Calculated properties

| compound | system | functional | remark | result |
|---|---|---|---|---|
| α-cristobalite SiO2(101) with 4.9 single silanols per nm² | reaction O-SnMe3* + NH3 → O-SnMe2(NH2)* + CH4 (co-reactant's ligand exchange; following O-H* + SnMe4 → O-SnMe3* + CH4; the grafted Sn is bonded to one O of the surface), 1.63 nm² cell | transition-state theory on r²SCAN+rVV10 | this method missed its lab check on barriers; a higher saddle may lie on the way | log10(k/s⁻¹) from the adsorbed state at 300 °C -1.1; log10(k/s⁻¹) from the adsorbed state at 400 °C 0.8 |
| bare Ge(100) with asymmetric dimers in a p(2×2) arrangement | reaction H2O → OH* + H* (dissociative adsorption), cell cross-section 1.28 nm² parallel to the surface | transition-state theory on r²SCAN+rVV10 | this method missed its lab check on barriers | log10(k/s⁻¹) from the adsorbed state at 300 °C 6.5; log10(k/s⁻¹) from the adsorbed state at 400 °C 7.3 |
| NH$_2$/NH-terminated β-Si$_3$N$_4$(0001) (6.0 NH$_2$/nm², 6.0 NH/nm²) | etch step (*N)2(*NH)Si(SH) + HCl(g) → (*N)2(*NH)SiCl + H2S(g) (HCl replacing SH), computational cell spanning 1.50 nm² in the surface plane | transition-state theory on HSE06-D3(BJ)//r²SCAN+rVV10 with a ωB97M-V cluster correction | r2SCAN+rVV10 missed its lab check on barriers; a higher saddle may lie on the way; a lower path may exist; a proton is already shared or passed in the adsorbed state; the saddle may be that of another motion | log10(k/s⁻¹) for barrier crossing from the adsorbed state at 25 °C -23.3; log10(k/s⁻¹) for barrier crossing from the adsorbed state at 250 °C -7.2; log10(k/s⁻¹) for barrier crossing from the adsorbed state at 600 °C 1.5 |